Computed values

Fe₃Mn in Pmm2, +0.8% biaxial strain in the (010) plane; GGA-PBE; DOS within ~0.2 eV of E_F: 1.188 states/eV per atom; average band velocity magnitude at E_F: 2.873 10⁵ m/s; strain energy E_s: 2.522 meV/atom; mean biaxial stress (tension positive): 4.868 GPa